formula & symmetry & theory & result \\
\hline
orthorhombic VMoCoPt & Pmmm & r²SCAN & dip position in the reflection spectrum 610 nm; R at the reflectance dip 62 % \\
triclinic CaICl$_{2}$ & P$\bar{1}$ & r²SCAN+rVV10 & nearest-neighbour spacing d(I–I) 2.67 Å; Ca–Cl nearest-neighbor distance 2.72 Å \\
Rb3Tb2DyO6 & C2/m & r²SCAN & number of 4p electrons per rubidium atom in filled states 5.9; Rb 4p-band center vs. VBM (occupied states) -9.98 eV; number of 5d electrons per terbium atom in filled states 1.3; Tb 5d-band center vs. VBM (occupied states) -1.59 eV; number of 5d electrons per dysprosium atom in filled states 1.3; Dy 5d-band center vs. VBM (occupied states) -1.58 eV \\
rhombohedral FrTlCl$_{2}$ & R$\bar{3}$m & r²SCAN+rVV10 & average Bader volume of Fr 43.7 Å3; average Bader volume of Tl 33.6 Å3; average Bader volume of Cl 35.7 Å3 \\
orthorhombic Rb$_{2}$ZrS$_{4}$ & Pbca & HSE06 & computed energy gap 2.85 eV \\
tetragonal CaMg$_{8}$ & I4/mmm & r²SCAN & ε$_{2}$^inter(3 eV) 3.2; ε$_{2}$^inter(5 eV) 0.91 \\
tetragonal ordered BaZn$_{2}$Ga$_{0.5}$Al$_{1.5}$ & P$\bar{4}$m2 & r²SCAN & ρ × λ (worst axis) 19.7 ×10⁻¹⁶ Ω m² \\
monoclinic Li$_{2}$BiNpSe$_{4}$ & P2/m & r²SCAN & formation energy per atom -1.28 eV per atom \\